{"compound": "Ti2O3F2", "space_group": "Cmmm", "system": "(011) surface plane", "method": "r²SCAN", "E_surf [J m-2]": 0.8}
{"compound": "MgMo2Si2", "space_group": "P4/mbm", "system": "(211) surface", "method": "r²SCAN", "E_surf [J m-2]": 2.1}
{"compound": "potassium mercury cadmium telluride K2HgCd2Te4", "space_group": "Ibam", "system": "(011) surface plane", "method": "r²SCAN", "E_surf [J m-2]": 0.2}
{"compound": "LiAl2SbTe2", "space_group": "I-4m2", "system": "(116) surface", "method": "r²SCAN+rVV10", "E_surf [J m-2]": 0.6}
{"compound": "platinum gallium silicide Pt2GaSi3", "space_group": "R3m", "system": "(0001) surface plane", "method": "r²SCAN", "E_surf [J m-2]": 1.0}
{"compound": "copper phosphide CuP15", "space_group": "P2_1/m", "system": "(010) surface plane", "method": "r²SCAN", "E_surf [J m-2]": 0.1}
{"compound": "TcSn16Zr6CeO48", "space_group": "P3", "system": "(01-11) surface plane", "method": "r²SCAN", "remark": "may be polar", "E_surf [J m-2]": 1.2}
{"compound": "iron cobalt silicide Fe4Co3Si", "space_group": "R-3m", "system": "(01-12) surface plane", "method": "r²SCAN", "E_surf [J m-2]": 2.8}
{"compound": "copper zinc gallium telluride CuZn2GaTe4", "space_group": "P222_1", "system": "(210) surface plane", "method": "r²SCAN", "E_surf [J m-2]": 0.3}
{"compound": "Sn5Al3Ir8Ta8Li3", "space_group": "R3m", "system": "(11-20) surface plane", "method": "r²SCAN", "E_surf [J m-2]": 2.3}
{"compound": "calcium titanium nitride Ca4TiN4", "space_group": "P-1", "system": "(110) surface plane", "method": "r²SCAN", "E_surf [J m-2]": 1.2}
{"compound": "Mg-Pt compound MgPt3", "space_group": "I4/mmm", "system": "(110) surface plane", "method": "r²SCAN+rVV10", "E_surf [J m-2]": 2.2}
{"compound": "thorium osmium phosphide ThOs2P2", "space_group": "Pnma", "system": "(102) surface plane", "method": "r²SCAN", "E_surf [J m-2]": 1.8}
{"compound": "silver mercury vanadium oxide AgHgVO4", "space_group": "P2_1/c", "system": "(011) surface plane", "method": "r²SCAN", "E_surf [J m-2]": 0.5}
{"compound": "TlLaO3", "space_group": "P63cm", "system": "(21-30) surface", "method": "r²SCAN", "E_surf [J m-2]": 0.8}
{"compound": "yttrium molybdenum nitride Y2MoN4", "space_group": "Pnma", "system": "(010) surface plane", "method": "r²SCAN", "E_surf [J m-2]": 1.3}
{"compound": "ScInS2", "space_group": "R-3m", "system": "(0001) surface", "method": "r²SCAN+rVV10", "E_surf [J m-2]": 0.2}
{"compound": "nickel rhodium aluminum oxide NiRh3Al5O", "space_group": "P-4m2", "system": "(001) surface plane, no spin", "method": "r²SCAN", "remark": "perhaps lowered by a distortion", "E_surf [J m-2]": 1.1}
{"compound": "CoFeTa2GeSb", "space_group": "I2_12_12_1", "system": "(103) surface plane, no spin", "method": "r²SCAN+rVV10", "E_surf [J m-2]": 2.8}
{"compound": "gold indium telluride Au2InTe6", "space_group": "P-31m", "system": "(0001) surface plane", "method": "r²SCAN", "E_surf [J m-2]": 0.1}
{"compound": "molybdenum zinc nitride Mo2ZnN", "space_group": "P6_3/mmc", "system": "(10-11) surface plane", "method": "PBEsol", "E_surf [J m-2]": 2.0}
{"compound": "Ta-Nb-Sn compound Ta14NbSn", "space_group": "Cmmm", "system": "(111) surface plane", "method": "r²SCAN", "E_surf [J m-2]": 2.4}
{"compound": "calcium indium selenide CaIn2Se4", "space_group": "Pnma", "system": "(100) surface plane", "method": "r²SCAN+rVV10", "remark": "perhaps lowered by a distortion", "E_surf [J m-2]": 0.6}
{"compound": "actinium oxide Ac2O3", "space_group": "Pnma", "system": "(101) surface plane", "method": "r²SCAN+rVV10", "E_surf [J m-2]": 0.8}